Simulation summary

ordered Ge$_{0.1875}$Si$_{0.8125}$ (space group P1, No. 1), Al atom occupying a Ge lattice site ($\mathrm{Al_{Ge}}$), 1a site at (0.5, 0.82, 0.06) / HSE06 hybrid DFT / transition level above valence band (0/-1) 0.03 eV / transition level below conduction band (0/-1) 1.07 eV
OsGa$_{3}$ (space group P4$_{2}$/mnm, No. 136), Sn atom occupying a Ga lattice site ($\mathrm{Sn_{Ga}}$), Wyckoff 8j, x = 0.35, y = 0.35, z = 0.27 / r2SCAN with HSE06 band edges (remark: further charges may be stable) / transition level above valence band (+1/-1) 0.95 eV / transition level below conduction band (+1/-1) 0.20 eV
ordered Mg$_{0.25}$Zn$_{0.75}$O (space group Pmn2$_{1}$, No. 31), Mg vacancy ($\mathrm{V_{Mg}}$) / r2SCAN with HSE06 band edges (remark: further charges may be stable) / transition level above valence band (-1/-2) 1.85 eV / transition level below conduction band (-1/-2) 1.35 eV
Ca$_{5}$(BO$_{3}$)$_{3}$F (space group Cm, No. 8), S atom occupying a F lattice site ($\mathrm{S_{F}}$) / HSE06 hybrid DFT (remark: further charges may be stable) / transition level above valence band (+1/-1) 1.73 eV / transition level below conduction band (+1/-1) 4.31 eV
Zn$_{2}$TaN$_{3}$ (space group Cmc2$_{1}$, No. 36), N-on-Zn antisite ($\mathrm{N_{Zn}}$) / r2SCAN with HSE06 band edges / transition level above valence band (-2/-3) 3.35 eV / transition level below conduction band (-2/-3) 0.14 eV
ScSiTe$_{3}$ (space group P$\bar{3}$1m, No. 162), As atom occupying a Te lattice site ($\mathrm{As_{Te}}$) / r2SCAN+rVV10 with HSE06 band edges / transition level above valence band (0/-1) 0.11 eV / transition level below conduction band (0/-1) 1.13 eV
Zn3Mo2O9 (space group P21/m), interstitial Zn / r2SCAN with HSE06 band edges (remark: further charges may be stable) / transition level above valence band (+2/+1) 3.21 eV / transition level below conduction band (+2/+1) 1.28 eV / transition level above valence band (+1/0) 3.27 eV / transition level below conduction band (+1/0) 1.22 eV
InVO$_{4}$ (indium orthovanadate) (space group Cmcm, No. 63), F atom occupying an O lattice site ($\mathrm{F_{O}}$), Wyckoff position 8f (0, 0.25, 0.05) / r2SCAN with HSE06 band edges (remark: further charges may be stable) / transition level above valence band (+1/0) 3.21 eV / transition level below conduction band (+1/0) 1.50 eV
B20 RuGe (space group P2$_{1}$3, No. 198), In atom occupying a Ge lattice site ($\mathrm{In_{Ge}}$) / DD-RSH-CAM / transition level above valence band (0/-1) 0.00 eV / transition level below conduction band (0/-1) 0.35 eV
GaAl$_{2}$N$_{3}$ (space group Cc, No. 9), Mg atom occupying a Ga lattice site ($\mathrm{Mg_{Ga}}$) / DD-RSH-CAM (remark: further charges may be stable) / transition level above valence band (0/-1) 1.22 eV / transition level below conduction band (0/-1) 4.12 eV
NaZnP (space group P4/nmm), P on Zn's site / r2SCAN with HSE06 band edges (remark: further charges may be stable) / transition level above valence band (+3/+2) 0.31 eV / transition level below conduction band (+3/+2) 1.46 eV / transition level above valence band (+2/+1) 0.39 eV / transition level below conduction band (+2/+1) 1.37 eV / transition level above valence band (+1/-1) 0.51 eV / transition level below conduction band (+1/-1) 1.26 eV
indium gallium zinc oxide (space group #160), Zn-site B / HSE06 hybrid DFT (remark: further charges may be stable) / transition level above valence band (+1/0) 3.00 eV / transition level below conduction band (+1/0) 0.03 eV
ordered Hf$_{0.5}$Zr$_{0.5}$O$_{2}$ (space group Pc, No. 7), La–Al defect pair ($\mathrm{La_{Hf}}$–$\mathrm{Al_{Hf}}$), ordered mixed crystal / HSE06 hybrid DFT (remark: the host may rearrange around Al_Hf–La_Hf(+2); the host may rearrange around Al_Hf–La_Hf(+1)) / transition level above valence band (+2/+1) 0.41 eV / transition level below conduction band (+2/+1) 5.17 eV
Al$_{4}$C$_{2}$SeS (space group I$\bar{4}$, No. 82), H in an interstitial position ($\mathrm{H_{i}}$) / HSE06 hybrid DFT / transition level above valence band (+1/-1) 1.86 eV / transition level below conduction band (+1/-1) 0.43 eV
Sr$_{2}$In$_{2}$O$_{5}$ (space group C2/m, No. 12), Sr-on-In antisite ($\mathrm{Sr_{In}}$) / r2SCAN with HSE06 band edges (remark: further charges may be stable) / transition level above valence band (0/-1) 1.29 eV / transition level below conduction band (0/-1) 1.75 eV
θ-Al2O3 (space group C2/m), Mg on Al's site next to a vacancy of O / HSE06 hybrid DFT / transition level above valence band (+1/-1) 3.76 eV / transition level below conduction band (+1/-1) 2.81 eV